{"formula": "Bi2GeS4", "sg": "R-3m", "case": "neutral sulfur vacancy, Wyckoff position 6c at (0, 0, 0.13), S-rich limit", "xc": "r²SCAN+rVV10", "defect formation enthalpy ΔH_f [eV]": 1.58}
{"formula": "BaSn0.7Zr0.3(PO4)2", "sg": "C2/m", "case": "random alloy", "xc": "r2SCAN", "ΔE_mix [meV atom⁻¹]": 1.3, "regular-solution coefficient of the mixing energy [eV per shared site]": 0.073, "ρ_calc [g/cm³]": 4.20, "(V − V_Vegard)/V_Vegard [%]": -0.1}
{"formula": "zirconium tin telluride ZrSnTe", "sg": "P4/nmm", "xc": "r2SCAN", "total DOS at the Fermi energy calculated with SOC [per eV per atom]": 0.22}
{"formula": "C15 TbAl2(110) slab", "case": "terminated by TbAl over Al", "xc": "r2SCAN", "work function φ [eV]": 3.29}
{"formula": "lanthanum copper oxide La8Cu7O19", "sg": "C2/c", "xc": "r2SCAN", "calculated electronic band gap [eV]": 0.54}
{"formula": "ThNI", "sg": "P4/nmm", "case": "niobium substituting for thorium", "xc": "r²SCAN+rVV10 with HSE06 band edges", "unpaired electron number in the q = +1 state": 0.00, "unpaired electron number in the q = 0 state": 1, "unpaired electron number in the q = -1 state": 0.00}
{"formula": "BaGeO3", "sg": "P212121", "case": "chlorine substituting for oxygen, Wyckoff position 4a (0.24, 0.62, 0.68)", "xc": "DD-RSH-CAM", "(+/-) CTL above the VBM [eV]": 5.23, "(+/-) CTL below the CBM [eV]": 2.39}
{"formula": "Pb6O4(BO3)(NO3)", "sg": "Pmmn", "case": "(011) surface, terminated by O over O, from the bulk band edges", "xc": "r²SCAN+rVV10", "ionization potential [eV]": 5.90}